Computed values

reaction MoHCp(CO)3* → MoCp(CO)3* + H* on Mo(110) precovered with 9.1 CO per nm², 1.75 nm² cell; harmonic transition-state theory on RPBE//rev-vdW-DF2 (remark: any barrier to entering the layer is left out; may be too fast, as any rise to the separated fragments isn't counted); log10 of the reactive sticking coefficient at 300 °C, neglecting site blocking by the layer: -3.5
elementary step HCHO* → CH2* + O* on the Ru(0001) surface precovered by 1.9 chd nm⁻², 1.59 nm² cell, chd: 1,3-cyclohexadiene; harmonic transition-state theory on rev-vdW-DF2 (remark: this method missed its lab check on clean surfaces' barriers; any barrier to entering the layer is left out); log10 of the reactive sticking coefficient at 300 °C, neglecting site blocking by the layer: 0.0
CH3CH2I* → C2H5* + I* on Rh(111) already carrying 6.0 × 10¹⁴ Cl adatoms/cm², 1.01 nm² cell; harmonic transition-state theory on RPBE//rev-vdW-DF2 (remark: any barrier to entering the layer is left out); log10 of the reactive sticking coefficient at 300 °C, neglecting site blocking by the layer: -14.8
reaction Ir(MeCp)(chd)* → Ir(MeCp)* + chd* on Ir(111) precovered with 5.6 CO per nm², 1.61 nm² cell, chd: 1,3-cyclohexadiene; harmonic transition-state theory on r2SCAN+rVV10//rev-vdW-DF2 (remark: the same calculation in rev-vdW-DF2 missed its lab check on clean surfaces' barriers; any barrier to entering the layer is left out; DFT didn't follow the whole path; may be too fast, as any rise to the separated fragments isn't counted); log10 of the reactive sticking coefficient at 300 °C, neglecting site blocking by the layer: -0.8